Compound, System, Functional, Remark, Result
an N vacancy in a stack of amorphous ZrO2 between TiN(001) electrodes with 5.2 more O per nm², "4.3 Å inside the electrode from interface 1, at a site bonded to 6 Ti, 8.6×10¹³ per cm²", LAK, one site in one model; not checked against measurements, formation energy at the electrode's Fermi level (against N2 molecules) 3.05 eV
F_O substitutional defect in an Pt(111)/amorphous SiO2/Pt(111) metal-insulator-metal stack, "at interface 1, 2.2 Å away from the last atomic plane of the electrode, bonded to 2×Pt and 1×Si, 9.9×10¹³ cm⁻²", HSE06, one site in one model; includes a wider rearrangement of the stack; run without spin; not checked against measurements, formation energy at the electrode's Fermi level (against F2 molecules and O2 molecules) -1.58 eV
an O vacancy in a stack of monoclinic HfO2(001) between TiN(111) electrodes, "4.5 Å from the electrode's outer plane at interface 1, in the monoclinic HfO2, at a site bonded to 3 Hf, 6.3×10¹³ per cm²", LAK, one site in one model; not checked against measurements, "formation energy at the electrode's Fermi level (against O2 molecules) 6.69 eV; scavenging energy to move this site's O into the electrode (negative if favourable) (on an inner site of the electrode's N, which is pushed towards the interface or into it) 6.81 eV; scavenging energy to move this site's O into the electrode (negative if favourable) (in a vacancy of N that the electrode already has) 1.99 eV; energy to move this site's O to the nearer interface (negative if favourable) 1.53 eV"
O on N's site in a stack of amorphous HfO2 and amorphous SiO2 between TiN(001) electrodes with 1.7 more O per nm², "in the electrode's outer plane at interface 1 (with the amorphous HfO2), at a site bonded to 5 Ti, 8.6×10¹³ per cm²", r2SCAN, one site in one model; not checked against measurements, formation energy at the electrode's Fermi level (against O2 molecules and N2 molecules) -2.34 eV
interstitial F in a stack of orthorhombic Hf0.5Zr0.5O2 between TiN(111) electrodes with 5.6 more O per nm², "1.6 Å deep in the electrode from interface 1, areal density 6.3×10¹³ cm⁻²", PBEsol, one site in one model; the defect moves or rebonds away from this site; not checked against measurements, formation energy at the electrode's Fermi level (against F2 molecules) -1.00 eV
Mo on Al's site in a stack of amorphous Al2O3 between Mo(110) electrodes with 6.2 more O per nm², "site 1.9 Å from the electrode's outer plane (interface 1), 5 O neighbours, 8.9×10¹³ /cm²", LAK, one site in one model; includes another atom's leaving its site; includes a wider rearrangement of the stack; not checked against measurements, formation energy at the electrode's Fermi level (against bcc Mo and fcc Al) 2.27 eV
Al on N's site in a stack of amorphous Al2O3 between TiN(001) electrodes, "1.8 Å from the electrode's outer plane at interface 1, at a site bonded to 1 Al + 5 Ti, 8.6×10¹³ per cm²", r2SCAN, one site in one model; the defect moves or rebonds away from this site; includes a wider rearrangement of the stack; not checked against measurements, formation energy at the electrode's Fermi level (against fcc Al and N2 molecules) 6.07 eV
N_O substitutional defect in an Ru(0001)/amorphous HfO2/Ru(0001) metal-insulator-metal stack, "in a-HfO2, 9.3 Å from the outermost atomic plane of the electrode at interface 1, coordinated by 3 Hf, 10.5×10¹³ cm⁻²", LAK, one site in one model; includes a wider rearrangement of the stack; far spins add noise; not checked against measurements, formation energy at the electrode's Fermi level (against N2 molecules and O2 molecules) 4.33 eV